Calculated properties

Within r²SCAN on r²SCAN+rVV10 geometries, a C atom (in C8H25MoN4; bonded to 3 H and N; one of 8 alike) of reacted Mo(NMe2)4 (turned into C8H25MoN4 (with H from the slab, on O)) on amorphous SiO2 surface with OH at an areal density of 4.1 nm⁻² (coverage 0.69 per nm²) (remark: one small patch, and a learned potential made the glass; the surface is metastable, as it has a lower form; other products may be lower) is found to have an atoms-in-molecules (AIM) charge on C in the ground state of 0.32 e, a Bader charge of C with the core hole (hole charge included) of -0.76 e, an increase in the adsorbate's Bader electron population with the core hole (an overestimate of the charge transfer) of 0.07 and a spread of the C 1s initial-state shifts across like atoms (highest minus lowest) of 0.52 eV.